DFT-r2SCAN gives Sn_Mo in a-Mo2C (arithmetic mean over sites) (remark: not checked against measurements; a learned potential made the glass; some hops differ from the host atom's; sites were chosen for an easy hop of the host's atom) a binding energy to a neighbouring Mo vacancy (positive if they attract) of 0.45 eV.